Task: estimate the transition-state theory on PBEsol result for one cobalt adatom on a 1×1 commensurate iridium overlayer two atomic layers thick on Rh(111) (remark: not checked against measurements; the added element's arrangement is assumed).
Answer: hopping rate per path in the easiest direction at 25 °C 1.2e+08 s⁻¹, hopping rate per path in the easiest direction at 100 °C 9.1e+08 s⁻¹, hopping rate per path in the easiest direction at 250 °C 9.4e+09 s⁻¹ and hopping rate per path in the easiest direction at 400 °C 3.5e+10 s⁻¹